At the PBEsol on HSE06 geometries level, a complex of a Ga-site vacancy and an In dopant on a Ga site in wurtzite gallium nitride (P63mc) (charge 0, spin 3/2, about Cs symmetry, nucleus: Ga with 4 N at 1.92 to 1.94 Å, 1.94 Å from the atom with the most spin, mean of 2 alike) (remark: the isotropic part lacks core polarization) shows an isotropic hf interaction constant a of ⁶⁹Ga of -27.7 MHz and a ⁶⁹Ga anisotropic hyperfine parameter b (A∥ = a + 2b) of -0.62 MHz.